formula & symmetry & case & theory & result \\
\hline
RbScTe2 & R-3m & uniaxial strain ε = +0.5% along [1-100] & GGA-PBEsol & lowest optical-branch frequency at the BZ center (negative for an imaginary mode) 67.39 1/cm \\
Cs2RbMg3H9 & R-3m & uniaxial strain ε = -2% along [11-20] & GGA-PBEsol & lowest optical-branch frequency at the BZ center (negative for an imaginary mode) 57.05 1/cm \\
ScAs3Se6 & R3m & - & PET-OMat-S+D3(BJ) (machine-learned potential) & lowest optical-branch frequency at the BZ center (negative for an imaginary mode) 19.15 1/cm \\
Ce2TeH4 & R-3m & - & GGA-PBEsol & lowest optical-branch frequency at the BZ center (negative for an imaginary mode) 82.19 1/cm \\
Ni3Ag3O4 & R-3m & - & PET-OMat-S (machine-learned potential) & lowest optical-branch frequency at the BZ center (negative for an imaginary mode) 13.10 1/cm \\
Sr2Sc3InO8 & Cm & - & HSE06 & lowest optical-branch frequency at the BZ center (negative for an imaginary mode) 81.14 1/cm \\
WMo2S2Se4 & Cm & uniaxial strain ε = +1.2% along [010] & r2SCAN+D3(BJ) & lowest optical-branch frequency at the BZ center (negative for an imaginary mode) 96.07 1/cm \\
ZrGaAl2 & I4/mmm & under an applied pressure of 15 GPa & HSE06 & lowest optical-branch frequency at the BZ center (negative for an imaginary mode) 99.09 1/cm \\
RuRh2Al4 & Cmmm & - & GGA-PBEsol & lowest optical-branch frequency at the BZ center (negative for an imaginary mode) 98.10 1/cm; dimensionless electron–phonon coupling λel-ph 0.301; electronic mean free path at T = 300 K 10.87 nm \\
CaH4O2Br2 & C2/m & - & SevenNet-0 (machine-learned potential) & lowest optical-branch frequency at the BZ center (negative for an imaginary mode) 26.04 1/cm \\
CaCu2GaAl & I-4m2 & - & PET-OMAD-S (machine-learned potential) & lowest optical-branch frequency at the BZ center (negative for an imaginary mode) 113.3 1/cm \\
TaWTi2S8 & P3m1 & - & r2SCAN+D3(BJ) & lowest optical-branch frequency at the BZ center (negative for an imaginary mode) 16.49 1/cm \\